Relaxed structures from a DFT study of a regular Al-Sn bond near the interface of amorphous Al2O3 on SnO(001)

They can include metastable forms and reference structures, such as a clean host or a free molecule. Learned potentials proposed many of the starting structures, and made any amorphous part.

A reaction's end (Al50FHO123Sn48), relaxed in r2SCAN+rVV10:
223
Lattice="10.7281 0 0 0 10.7281 0 0 0 28.4067" pbc="T T T"
Sn 9.945 4.752 1.633
Sn 7.119 7.426 1.641
Sn 9.679 10.126 1.648
Sn 7.071 2.011 1.659
Sn 1.745 2.051 1.706
Sn 4.515 4.679 1.669
Sn 1.806 7.464 1.858
Sn 4.268 10.043 1.877
O 8.543 3.398 2.702
O 8.581 6.086 2.749
O 5.637 0.652 2.837
O 0.285 0.751 2.801
O 5.895 6.016 2.821
O 3.213 6.065 2.829
O 5.685 8.691 2.849
O 0.316 8.809 2.817
O 8.31 0.734 2.918
O 5.856 3.331 2.914
O 0.488 3.431 2.928
O 3.176 3.379 2.885
O 0.546 6.124 2.909
O 8.372 8.77 2.884
O 2.946 0.707 2.991
O 2.996 8.726 3.157
Sn 7.243 4.709 3.928
Sn 4.432 2.045 4.047
Sn 9.757 2.083 3.968
Sn 1.847 4.719 4.031
Sn 9.777 7.428 3.974
Sn 7.033 10.082 4.014
Sn 4.502 7.323 4.059
Sn 1.572 10.14 4.081
Sn 1.765 1.987 6.503
Sn 7.121 1.985 6.496
Sn 4.552 4.663 6.512
Sn 9.912 4.655 6.487
Sn 7.136 7.349 6.496
Sn 1.775 7.351 6.509
Sn 4.331 10.024 6.509
Sn 9.691 10.009 6.495
O 0.326 0.633 7.572
O 5.683 0.642 7.587
O 3.198 3.322 7.626
O 8.567 3.31 7.616
O 3.206 6.009 7.62
O 8.564 5.994 7.584
O 0.325 8.676 7.611
O 5.689 8.685 7.605
O 3 0.64 7.714
O 8.366 0.633 7.695
O 0.509 3.309 7.715
O 5.885 3.326 7.722
O 0.526 5.992 7.681
O 5.891 6.01 7.701
O 3.013 8.688 7.747
O 8.374 8.671 7.734
Sn 4.452 1.974 8.803
Sn 9.809 1.956 8.773
Sn 1.867 4.659 8.793
Sn 7.243 4.665 8.797
Sn 4.461 7.341 8.805
Sn 9.812 7.317 8.795
Sn 1.642 10.026 8.791
Sn 7.007 10.026 8.798
Sn 1.831 1.895 11.243
Sn 1.841 7.27 11.248
Sn 9.733 10.049 11.2
Sn 7.133 1.886 11.306
Sn 9.934 4.484 11.251
Sn 4.672 4.641 11.267
Sn 4.282 9.974 11.408
Sn 7.066 7.364 11.522
O 0.324 0.575 12.248
O 3.298 3.248 12.269
O 3.258 5.952 12.287
O 5.654 0.659 12.403
O 8.635 3.124 12.395
O 8.642 5.829 12.38
O 0.602 5.91 12.399
O 0.095 8.606 12.374
O 8.336 0.379 12.481
O 0.592 3.212 12.476
O 5.949 3.301 12.504
O 2.974 0.597 12.595
O 5.922 5.961 12.613
O 2.851 8.623 12.587
O 5.574 8.72 12.609
O 8.091 8.277 13.184
Sn 9.874 7.139 13.44
Sn 1.995 4.549 13.486
Sn 9.892 1.887 13.612
Sn 4.451 1.995 13.637
Sn 1.569 9.988 13.65
Sn 7.279 4.547 13.684
Sn 4.377 7.24 13.769
Sn 6.915 10.115 13.767
H 7.451 7.671 14.306
F 6.98 7.261 15.095
O 10.54 4.486 15.642
Al 10.446 6.465 15.913
O 1.549 6.201 16.101
O 3.096 8.774 16.413
Al 1.409 4.479 16.572
O 0.136 8.149 16.677
O 8.999 5.988 16.942
O 2.636 3.42 17.024
Al 1.914 7.676 16.973
Al 9.575 4.315 17.118
O 0.584 1.572 17.314
O 8.91 10.719 17.311
O 8.655 2.911 17.577
Al 9.893 9.237 17.648
Al 3.892 9.743 17.588
O 5.824 3.981 17.675
Al 2.213 1.952 17.816
O 3.421 0.66 17.899
Al 9.718 1.465 17.886
O 8.336 8.485 17.984
O 5.671 9.356 17.983
O 0.321 4.634 18.087
Al 7.353 10.159 18.183
Al 6.983 2.922 18.375
Al 8.377 6.788 18.382
O 4.377 6.646 18.489
O 6.724 1.181 18.7
O 1.742 7.058 18.669
O 6.776 6.578 18.92
Al 5.758 5.086 19.023
Al 5.557 7.85 18.974
O 3.064 9.271 19.103
O 10.727 9.387 19.221
Al 0.513 5.865 19.386
O 9.6 1.196 19.608
O 9.473 6.138 19.603
O 2.218 1.897 19.682
Al 3.252 6.119 19.704
Al 3.03 0.23 19.826
O 7.109 4.026 19.805
Al 1.593 8.532 19.942
O 7.694 10.069 19.974
O 1.912 4.97 20.208
O 4.589 5.104 20.44
Al 6.442 0.734 20.47
Al 9.549 10.036 20.459
O 4.577 0.536 20.66
O 5.695 8.347 20.707
Al 2.108 3.26 20.814
O 0.555 7.235 20.796
O 3.006 7.315 21.045
Al 9.993 1.988 21.081
O 1.903 9.956 21.096
O 8.952 8.428 21.323
O 6.256 2.252 21.429
Al 9.425 6.642 21.375
Al 7.236 8.959 21.54
O 0.585 3.014 21.606
Al 7.258 3.842 21.578
O 10.069 0.363 21.841
O 3.573 3.124 21.811
O 8.858 3.107 21.842
O 7.872 5.761 21.905
Al 4.47 7.879 21.919
Al 4.635 1.748 21.974
Al 1.493 6.387 22.094
O 6.867 10.636 22.112
Al 4.349 4.798 22.235
O 10.588 5.544 22.368
O 4.992 6.448 22.745
Al 2.103 9.442 22.756
Al 10.115 3.863 22.943
O 2.636 5.244 22.914
O 6.024 4.277 23.02
O 3.865 9.173 22.972
O 6.91 8.192 23.105
Al 6.735 6.297 23.155
O 1.498 7.808 23.246
Al 10.509 0.536 23.552
Al 7.395 0.563 23.624
O 4.397 1.034 23.566
O 10.502 2.255 23.942
O 1.371 10.575 23.857
O 7.298 2.221 24.139
O 8.958 10.635 24.138
O 9.12 4.356 24.36
Al 4.674 9.932 24.366
Al 2.662 4.78 24.646
Al 5.871 3.305 24.686
O 4.005 3.628 24.66
O 6.422 10.351 24.834
O 7.151 6.577 24.861
Al 6.937 8.391 24.912
Al 1.452 7.402 24.954
Al 3.74 1.786 25.105
O 1.078 4.255 25.217
O 5.14 8.358 25.267
Al 8.393 2.937 25.443
O 2.894 6.392 25.428
O 10.674 6.677 25.481
Al 0.493 2.497 25.591
O 3.607 10.566 25.644
O 2.102 1.791 25.711
Al 10.093 4.981 25.718
O 1.431 8.867 25.831
Al 1.688 10.685 25.823
O 5.3 1.987 25.9
O 6.985 3.975 25.917
Al 9.101 10.55 25.927
O 10.697 0.544 25.99
O 8.472 8.813 26.038
Al 4.324 7.163 26.315
Al 6.326 0.691 26.436
O 8.029 1.137 26.437
Al 7.067 5.66 26.364
O 9.858 3.275 26.47
Al 9.592 7.506 26.687
O 8.772 5.928 26.881
O 5.55 6.177 27.012
Al 3.887 9.954 27.404
O 3.43 8.199 27.452
Al 1.601 8.647 27.623
O 5.537 10.45 27.6
O 2.132 10.369 27.701
O 10.672 8.116 27.904

A reaction's end (Al50FHO123Sn48), relaxed in r2SCAN+rVV10:
223
Lattice="10.7281 0 0 0 10.7281 0 0 0 28.4067" pbc="T T T"
Sn 9.949 4.776 1.644
Sn 7.147 7.442 1.645
Sn 7.082 2.032 1.666
Sn 1.75 2.056 1.718
Sn 4.519 4.675 1.672
Sn 9.71 10.155 1.661
Sn 1.824 7.467 1.861
Sn 4.294 10.043 1.878
O 8.541 3.428 2.707
O 5.657 0.657 2.835
O 0.304 0.767 2.84
O 5.907 6.022 2.801
O 3.223 6.059 2.832
O 8.593 6.115 2.767
O 0.352 8.827 2.817
O 8.331 0.763 2.916
O 5.856 3.337 2.924
O 0.486 3.448 2.925
O 3.175 3.37 2.889
O 0.557 6.139 2.915
O 5.718 8.698 2.853
O 8.406 8.799 2.878
O 2.967 0.697 2.981
O 3.032 8.718 3.148
Sn 7.244 4.729 3.936
Sn 9.764 2.109 3.983
Sn 1.854 4.723 4.038
Sn 9.8 7.454 3.984
Sn 7.061 10.1 4.017
Sn 4.441 2.042 4.053
Sn 4.526 7.323 4.058
Sn 1.605 10.141 4.092
Sn 1.767 1.976 6.516
Sn 7.128 2.01 6.506
Sn 4.552 4.649 6.513
Sn 9.915 4.687 6.501
Sn 1.811 7.342 6.516
Sn 7.176 7.379 6.51
Sn 4.385 10.011 6.518
Sn 9.744 10.045 6.515
O 0.357 0.643 7.638
O 5.718 0.646 7.604
O 3.184 3.295 7.626
O 8.55 3.358 7.616
O 3.22 5.979 7.636
O 8.584 6.043 7.617
O 0.387 8.687 7.606
O 5.758 8.695 7.644
O 3.034 0.612 7.69
O 8.398 0.679 7.689
O 0.495 3.325 7.7
O 5.867 3.33 7.737
O 0.545 6.006 7.696
O 5.906 6.012 7.661
O 3.08 8.656 7.735
O 8.44 8.72 7.734
Sn 4.454 1.963 8.807
Sn 9.813 1.995 8.795
Sn 1.871 4.649 8.802
Sn 7.239 4.69 8.8
Sn 4.498 7.325 8.81
Sn 9.857 7.354 8.807
Sn 1.704 10.009 8.809
Sn 7.067 10.056 8.811
Sn 1.793 1.834 11.244
Sn 9.946 4.553 11.244
Sn 7.126 1.976 11.296
Sn 4.637 4.612 11.28
Sn 1.905 7.256 11.296
Sn 9.725 9.986 11.291
Sn 7.142 7.38 11.354
Sn 4.392 9.95 11.37
O 3.254 3.184 12.276
O 8.628 5.988 12.339
O 0.34 0.537 12.372
O 8.379 0.609 12.429
O 5.698 0.654 12.392
O 0.548 3.196 12.428
O 8.592 3.3 12.406
O 0.596 5.886 12.438
O 3.275 5.885 12.401
O 0.391 8.565 12.363
O 3.015 0.53 12.52
O 5.96 5.994 12.489
O 5.781 8.702 12.549
O 5.906 3.321 12.566
O 3.079 8.57 12.594
O 8.478 8.654 12.655
Sn 9.892 7.244 13.391
Sn 1.967 4.482 13.496
Sn 4.451 1.941 13.624
Sn 9.845 1.925 13.595
Sn 7.279 4.638 13.638
Sn 1.682 9.952 13.645
Sn 4.508 7.247 13.719
Sn 7.063 10.093 13.677
F 7.41 7.808 15.464
O 10.503 4.51 15.612
Al 10.415 6.469 15.868
O 1.522 6.21 16.061
H 7.706 8.063 16.35
O 3.089 8.757 16.41
Al 1.396 4.481 16.512
O 0.116 8.151 16.656
O 8.978 5.987 16.938
Al 1.889 7.672 16.946
O 2.604 3.421 17.018
Al 9.562 4.317 17.095
O 0.565 1.544 17.322
O 8.877 10.725 17.316
O 8.643 2.919 17.579
Al 9.874 9.246 17.614
Al 3.867 9.745 17.571
O 5.822 4.014 17.673
Al 2.191 1.952 17.809
O 8.286 8.444 17.807
O 3.402 0.66 17.894
Al 9.698 1.47 17.889
O 5.655 9.367 17.965
O 0.31 4.638 18.054
Al 7.307 10.213 18.163
Al 6.972 2.949 18.375
Al 8.376 6.768 18.392
O 4.381 6.641 18.493
O 1.733 7.057 18.648
O 6.706 1.202 18.7
O 6.773 6.615 18.938
Al 5.746 5.114 19.025
Al 5.532 7.873 18.98
O 3.061 9.267 19.097
O 10.678 9.364 19.199
Al 0.51 5.855 19.361
O 9.57 1.19 19.611
O 9.47 6.136 19.6
O 2.204 1.894 19.676
Al 3.242 6.114 19.696
Al 3.019 0.229 19.816
O 7.099 4.047 19.805
Al 1.583 8.522 19.928
O 7.678 10.031 19.924
O 1.902 4.965 20.188
O 4.578 5.107 20.44
Al 6.428 0.738 20.466
Al 9.533 10.04 20.451
O 4.566 0.535 20.654
O 5.67 8.363 20.708
Al 2.095 3.26 20.804
O 0.546 7.232 20.781
O 2.992 7.314 21.033
Al 9.979 1.985 21.081
O 1.88 9.951 21.077
O 8.939 8.427 21.307
O 6.24 2.257 21.418
Al 9.42 6.641 21.374
Al 7.224 8.952 21.528
O 0.571 3.018 21.593
Al 7.246 3.848 21.577
O 10.062 0.36 21.835
O 3.558 3.127 21.801
O 8.845 3.109 21.835
O 7.863 5.769 21.9
Al 4.451 7.881 21.919
Al 4.619 1.753 21.966
Al 1.481 6.391 22.088
O 6.898 10.644 22.079
Al 4.336 4.8 22.233
O 10.579 5.546 22.361
O 4.979 6.451 22.741
Al 2.086 9.445 22.743
Al 10.105 3.865 22.937
O 2.623 5.247 22.903
O 6.014 4.282 23.011
O 3.847 9.179 22.963
Al 6.724 6.301 23.149
O 6.897 8.198 23.095
O 1.483 7.811 23.235
Al 10.5 0.535 23.552
Al 7.389 0.566 23.612
O 4.386 1.035 23.555
O 1.365 10.58 23.845
O 10.492 2.258 23.929
O 7.287 2.224 24.123
O 8.947 10.633 24.128
O 9.107 4.359 24.349
Al 4.657 9.932 24.363
O 3.994 3.632 24.644
Al 2.65 4.784 24.637
Al 5.86 3.308 24.677
O 6.409 10.354 24.812
O 7.142 6.583 24.852
Al 1.438 7.408 24.947
Al 6.925 8.396 24.904
Al 3.729 1.786 25.096
O 1.064 4.259 25.201
O 5.128 8.359 25.252
Al 8.381 2.937 25.434
O 2.881 6.397 25.416
O 10.66 6.681 25.469
Al 0.482 2.502 25.58
O 3.598 10.574 25.64
O 2.091 1.796 25.701
Al 10.078 4.985 25.709
O 1.423 8.872 25.823
Al 1.682 10.688 25.822
O 5.29 1.991 25.887
O 6.975 3.978 25.905
Al 9.091 10.551 25.919
O 10.687 0.547 25.969
O 8.459 8.816 26.028
Al 4.311 7.168 26.306
Al 6.316 0.696 26.422
O 8.019 1.142 26.418
Al 7.056 5.663 26.355
O 9.847 3.277 26.457
Al 9.58 7.508 26.682
O 8.761 5.928 26.868
O 5.536 6.177 26.995
O 3.421 8.204 27.441
Al 3.88 9.959 27.41
Al 1.591 8.649 27.621
O 5.534 10.446 27.579
O 2.122 10.372 27.694
O 10.662 8.117 27.892

A reaction's end (Al50FHO123Sn48), relaxed in r2SCAN+rVV10:
223
Lattice="10.7281 0 0 0 10.7281 0 0 0 28.4067" pbc="T T T"
Sn 7.231 2.104 1.567
Sn 4.661 4.73 1.586
Sn 10.129 4.888 1.561
Sn 7.279 7.523 1.552
Sn 9.856 10.244 1.585
Sn 1.911 2.131 1.656
Sn 4.397 10.092 1.831
Sn 1.943 7.544 1.863
O 8.712 3.525 2.578
O 5.79 0.706 2.736
O 6.054 6.075 2.707
O 8.74 6.215 2.668
O 0.449 0.869 2.773
O 8.469 0.863 2.845
O 3.341 3.438 2.841
O 6.028 3.387 2.848
O 0.659 3.543 2.849
O 3.366 6.127 2.751
O 5.84 8.752 2.781
O 0.468 8.937 2.792
O 8.525 8.89 2.779
O 3.106 0.775 2.944
O 0.69 6.228 2.92
O 3.145 8.771 3.147
Sn 7.408 4.8 3.826
Sn 9.908 2.215 3.887
Sn 9.913 7.551 3.919
Sn 7.198 10.181 3.922
Sn 4.608 2.106 3.979
Sn 2.015 4.791 3.983
Sn 4.681 7.372 3.985
Sn 1.733 10.241 4.048
Sn 1.937 2.111 6.387
Sn 7.293 2.092 6.38
Sn 4.737 4.731 6.386
Sn 10.104 4.815 6.369
Sn 2.035 7.47 6.39
Sn 7.395 7.46 6.367
Sn 4.587 10.103 6.386
Sn 9.942 10.176 6.381
O 3.216 0.73 7.527
O 5.896 0.711 7.509
O 0.534 0.794 7.519
O 3.35 3.408 7.518
O 8.715 3.466 7.452
O 3.44 6.092 7.511
O 6.123 6.073 7.511
O 8.798 6.151 7.526
O 0.614 8.841 7.467
O 5.988 8.767 7.488
O 8.574 0.784 7.571
O 6.033 3.395 7.625
O 0.664 3.474 7.579
O 0.755 6.152 7.557
O 3.312 8.767 7.63
O 8.666 8.819 7.581
Sn 4.622 2.051 8.683
Sn 9.982 2.128 8.656
Sn 2.06 4.781 8.674
Sn 7.431 4.771 8.662
Sn 4.742 7.416 8.665
Sn 10.084 7.489 8.663
Sn 1.913 10.148 8.667
Sn 7.275 10.132 8.675
Sn 2.302 7.423 11.039
Sn 9.989 10.235 11.031
Sn 1.969 2.055 11.094
Sn 10.132 4.66 11.054
Sn 7.444 7.411 11.129
Sn 7.282 2.047 11.168
Sn 4.838 4.682 11.151
Sn 4.675 10.072 11.177
O 0.781 8.844 11.925
O 0.92 6.108 12.137
O 3.225 0.684 12.247
O 0.529 0.767 12.213
O 3.38 3.352 12.203
O 8.725 3.414 12.201
O 8.983 6.114 12.211
O 5.906 0.675 12.349
O 8.567 0.718 12.282
O 0.681 3.425 12.321
O 3.584 6.044 12.278
O 6.267 6.028 12.283
O 6.134 8.734 12.284
O 6.035 3.351 12.445
O 3.432 8.714 12.424
O 8.858 8.797 12.374
Sn 10.313 7.48 12.962
Sn 2.142 4.709 13.387
Sn 1.94 10.105 13.401
Sn 4.597 2.017 13.498
Sn 10.018 2.082 13.458
Sn 7.476 4.689 13.499
Sn 4.833 7.375 13.516
Sn 7.356 10.108 13.488
H 0.54 7.813 14.354
F 9.115 6.881 14.743
O 10.304 4.415 15.731
Al 10.159 6.361 16.031
O 1.292 6.095 16.158
O 2.9 8.638 16.49
Al 1.179 4.385 16.638
O 10.641 8.027 16.771
O 2.406 3.291 16.991
Al 1.692 7.561 17.021
O 8.769 5.846 17.117
Al 9.377 4.198 17.23
O 0.391 1.442 17.392
O 8.714 10.606 17.392
Al 3.701 9.621 17.645
O 8.461 2.787 17.653
Al 9.697 9.129 17.737
Al 2.026 1.841 17.85
O 5.626 3.877 17.777
O 3.236 0.546 17.946
Al 9.527 1.349 17.962
O 5.494 9.251 18.043
O 8.148 8.371 18.09
O 0.139 4.513 18.182
Al 7.168 10.055 18.269
Al 6.798 2.821 18.46
Al 8.203 6.683 18.54
O 4.216 6.545 18.566
O 1.569 6.963 18.735
O 6.543 1.079 18.778
Al 5.588 4.994 19.114
O 6.596 6.489 19.055
Al 5.378 7.762 19.062
O 2.918 9.171 19.185
O 10.559 9.3 19.293
Al 0.356 5.765 19.468
O 9.419 1.101 19.688
O 2.071 1.819 19.724
O 9.326 6.039 19.725
Al 3.092 6.031 19.781
Al 2.88 0.145 19.881
O 6.961 3.94 19.878
Al 1.43 8.448 20.007
O 7.531 9.977 20.051
O 1.761 4.878 20.272
Al 6.285 0.645 20.549
O 4.429 5.016 20.528
Al 9.396 9.959 20.537
O 4.42 0.456 20.729
O 5.534 8.276 20.787
Al 1.961 3.17 20.87
O 0.411 7.155 20.88
Al 9.84 1.909 21.146
O 2.858 7.223 21.125
O 1.747 9.876 21.16
O 8.807 8.352 21.401
O 6.108 2.17 21.498
Al 9.292 6.566 21.479
Al 7.087 8.879 21.608
O 0.435 2.933 21.66
Al 7.114 3.762 21.651
O 9.932 0.289 21.911
O 3.415 3.038 21.884
O 8.713 3.027 21.922
Al 4.484 1.67 22.039
O 7.736 5.679 21.99
Al 4.32 7.793 21.998
Al 1.356 6.315 22.177
O 6.727 10.558 22.185
Al 4.2 4.713 22.318
O 10.456 5.466 22.459
O 4.85 6.366 22.827
Al 1.965 9.368 22.82
Al 9.979 3.783 23.016
O 2.494 5.165 22.994
O 3.725 9.1 23.037
O 5.884 4.194 23.088
Al 6.596 6.223 23.228
O 6.774 8.113 23.171
O 1.363 7.737 23.323
Al 10.389 0.469 23.616
O 4.269 0.959 23.632
Al 7.279 0.496 23.682
O 1.247 10.505 23.924
O 10.385 2.187 24.014
O 7.175 2.15 24.207
O 8.84 10.566 24.203
O 8.999 4.28 24.443
Al 4.554 9.864 24.418
O 3.878 3.558 24.726
Al 2.532 4.706 24.725
Al 5.747 3.235 24.752
O 7.037 6.507 24.927
O 6.306 10.282 24.886
Al 1.329 7.333 25.031
Al 6.822 8.322 24.974
Al 3.617 1.713 25.169
O 0.956 4.181 25.31
O 5.025 8.288 25.311
Al 8.27 2.863 25.518
O 2.774 6.322 25.496
O 10.556 6.603 25.562
Al 0.37 2.422 25.669
O 3.492 10.498 25.702
O 1.982 1.72 25.778
Al 9.976 4.906 25.799
O 1.308 8.8 25.904
Al 1.572 10.615 25.891
O 5.178 1.918 25.963
O 6.859 3.905 25.986
Al 8.989 10.479 25.99
O 10.581 0.477 26.06
O 8.361 8.743 26.103
Al 6.953 5.59 26.428
Al 4.214 7.098 26.36
Al 6.219 0.625 26.469
O 7.919 1.072 26.49
O 9.734 3.199 26.551
Al 9.477 7.436 26.768
O 8.653 5.854 26.957
O 5.44 6.121 27.074
O 3.334 8.142 27.487
Al 3.787 9.89 27.452
O 5.454 10.362 27.624
Al 1.497 8.58 27.696
O 2.031 10.304 27.766
O 10.564 8.043 27.983

A reaction's end (Al50FHO123Sn48), relaxed in HSE06+D3(BJ):
223
Lattice="10.7281 0 0 0 10.7281 0 0 0 28.4067" pbc="T T T"
Sn 7.082 2.017 1.702
Sn 1.74 2.068 1.745
Sn 4.527 4.682 1.697
Sn 9.941 4.766 1.679
Sn 7.151 7.425 1.681
Sn 9.701 10.145 1.703
Sn 1.817 7.495 1.877
Sn 4.287 10.051 1.89
O 8.54 3.407 2.739
O 5.914 6.012 2.838
O 3.227 6.089 2.824
O 8.6 6.093 2.808
O 5.643 0.646 2.864
O 0.294 0.777 2.856
O 5.857 3.327 2.944
O 3.176 3.392 2.907
O 0.567 6.154 2.916
O 5.706 8.692 2.852
O 0.346 8.835 2.856
O 8.398 8.777 2.913
O 2.958 0.714 2.989
O 8.321 0.741 2.951
O 0.485 3.458 2.961
O 3.025 8.741 3.159
Sn 9.761 2.102 4.008
Sn 1.858 4.744 4.042
Sn 7.242 4.712 3.964
Sn 9.805 7.443 4.008
Sn 7.047 10.083 4.035
Sn 4.434 2.047 4.064
Sn 4.518 7.332 4.06
Sn 1.607 10.155 4.105
Sn 1.761 1.99 6.516
Sn 7.124 2.004 6.507
Sn 4.551 4.662 6.511
Sn 9.913 4.683 6.502
Sn 1.81 7.355 6.515
Sn 7.177 7.372 6.509
Sn 4.381 10.024 6.517
Sn 9.741 10.04 6.515
O 0.349 0.648 7.622
O 5.71 0.647 7.606
O 3.181 3.315 7.615
O 8.548 3.345 7.606
O 3.224 5.998 7.626
O 8.588 6.03 7.612
O 0.384 8.693 7.607
O 5.756 8.696 7.624
O 3.025 0.632 7.679
O 8.391 0.666 7.679
O 0.493 3.329 7.702
O 5.865 3.332 7.718
O 0.549 6.011 7.678
O 5.909 6.014 7.661
O 3.078 8.675 7.727
O 8.437 8.707 7.726
Sn 4.448 1.975 8.788
Sn 9.808 1.989 8.778
Sn 1.87 4.662 8.785
Sn 7.237 4.683 8.783
Sn 4.498 7.338 8.792
Sn 9.858 7.349 8.793
Sn 1.702 10.021 8.792
Sn 7.064 10.047 8.794
Sn 1.786 1.854 11.214
Sn 9.942 4.55 11.222
Sn 4.624 4.631 11.243
Sn 7.127 1.972 11.252
Sn 1.895 7.269 11.271
Sn 7.155 7.376 11.32
Sn 4.394 9.972 11.316
Sn 9.733 9.97 11.272
O 3.242 3.214 12.243
O 0.339 0.534 12.337
O 5.695 0.666 12.347
O 8.637 5.973 12.323
O 8.376 0.591 12.379
O 0.542 3.2 12.407
O 8.585 3.284 12.367
O 0.592 5.891 12.406
O 3.269 5.909 12.371
O 5.961 6.004 12.45
O 0.392 8.558 12.367
O 3.015 0.556 12.468
O 5.901 3.332 12.499
O 3.084 8.599 12.533
O 5.787 8.714 12.474
O 8.486 8.627 12.63
Sn 9.895 7.227 13.373
Sn 1.958 4.501 13.466
Sn 9.839 1.919 13.551
Sn 4.451 1.958 13.566
Sn 7.269 4.631 13.588
Sn 1.699 9.969 13.602
Sn 7.061 10.087 13.622
Sn 4.511 7.274 13.658
F 7.393 7.837 15.503
O 10.498 4.502 15.647
Al 10.406 6.461 15.877
O 1.511 6.208 16.079
H 7.697 8.076 16.38
O 3.077 8.75 16.441
Al 1.384 4.484 16.537
O 0.103 8.149 16.67
O 2.576 3.395 17.003
O 8.979 5.981 16.961
Al 1.871 7.671 16.962
Al 9.571 4.318 17.135
O 8.871 10.717 17.345
O 0.551 1.526 17.357
O 8.652 2.921 17.627
Al 9.868 9.239 17.641
Al 3.86 9.731 17.599
O 5.828 4.004 17.706
Al 2.178 1.94 17.822
O 8.284 8.441 17.836
O 3.385 0.645 17.912
Al 9.69 1.46 17.926
O 5.654 9.365 17.989
O 0.318 4.646 18.083
Al 7.307 10.207 18.196
Al 6.976 2.947 18.413
Al 8.378 6.766 18.411
O 4.389 6.64 18.518
O 6.712 1.199 18.731
O 1.736 7.061 18.665
Al 5.746 5.112 19.047
O 6.776 6.608 18.952
Al 5.54 7.867 18.999
O 3.065 9.265 19.124
O 10.677 9.359 19.218
Al 0.516 5.867 19.385
O 9.571 1.171 19.643
O 9.477 6.143 19.615
O 2.214 1.899 19.687
Al 3.246 6.122 19.716
Al 3.02 0.231 19.829
O 7.089 4.047 19.836
Al 1.587 8.525 19.943
O 7.678 10.027 19.95
O 1.906 4.974 20.207
O 4.572 5.104 20.45
Al 6.424 0.731 20.489
Al 9.537 10.036 20.471
O 4.565 0.543 20.665
O 5.677 8.357 20.72
Al 2.098 3.264 20.811
O 0.553 7.234 20.793
O 2.998 7.316 21.05
Al 9.985 1.969 21.108
O 1.884 9.95 21.087
O 8.94 8.422 21.321
O 6.245 2.248 21.439
Al 9.423 6.64 21.386
Al 7.228 8.952 21.536
O 0.568 3.022 21.583
Al 7.247 3.838 21.598
O 3.558 3.127 21.808
O 8.848 3.101 21.838
O 10.073 0.347 21.855
O 7.875 5.764 21.918
Al 4.46 7.878 21.929
Al 4.619 1.757 21.973
Al 1.49 6.386 22.09
O 6.889 10.637 22.091
Al 4.339 4.798 22.235
O 10.586 5.545 22.357
O 4.987 6.445 22.738
Al 2.093 9.433 22.744
Al 10.11 3.864 22.922
O 2.632 5.247 22.909
O 6.012 4.277 23.013
O 3.853 9.174 22.968
Al 6.726 6.305 23.145
O 6.893 8.196 23.095
O 1.495 7.802 23.238
Al 10.504 0.526 23.576
Al 7.378 0.568 23.614
O 4.39 1.034 23.555
O 1.37 10.566 23.84
O 10.504 2.256 23.909
O 7.287 2.224 24.126
O 8.934 10.636 24.117
O 9.119 4.352 24.338
Al 4.66 9.932 24.36
O 3.995 3.625 24.645
Al 2.659 4.782 24.638
Al 5.859 3.303 24.676
O 7.141 6.586 24.843
O 6.407 10.352 24.813
Al 1.454 7.399 24.945
Al 6.925 8.394 24.898
Al 3.731 1.78 25.091
O 1.074 4.256 25.196
O 5.132 8.363 25.255
Al 8.385 2.945 25.418
O 2.893 6.39 25.419
O 10.674 6.672 25.456
Al 0.49 2.505 25.551
O 3.601 10.576 25.631
O 2.089 1.788 25.686
Al 10.087 4.981 25.693
O 1.44 8.864 25.814
Al 1.684 10.68 25.803
O 10.681 0.531 25.92
O 5.29 1.992 25.883
O 6.979 3.982 25.892
Al 9.078 10.546 25.898
O 8.465 8.81 26.011
Al 7.063 5.665 26.341
Al 4.321 7.171 26.307
Al 6.311 0.694 26.418
O 8.014 1.128 26.42
O 9.854 3.269 26.435
Al 9.593 7.504 26.658
O 8.771 5.927 26.844
O 5.55 6.184 26.988
O 3.425 8.204 27.441
Al 3.875 9.959 27.398
Al 1.595 8.651 27.611
O 5.518 10.462 27.578
O 2.121 10.372 27.676
O 10.671 8.112 27.867
